Computed values

Calculations on gaseous n-C3F7 (name: heptafluoropropyl radical) with ωB97M-V without VV10//ωB97X-D3(BJ) (remark: not checked against measurements) yield an average static electronic dipole polarizability of 6.63 Å^3.

Calculations on gaseous Si(NCO) (name: (isocyanato)silicon) with ωB97M-V without VV10//ωB97X-D3(BJ) (remark: not checked against measurements) yield an average static electronic dipole polarizability of 9.06 Å^3.